Calculated properties

With r²SCAN, we obtain for baddeleyite TiO2 a mean distance from the Ti site to its 7 nearest neighbours of 2.027 Å.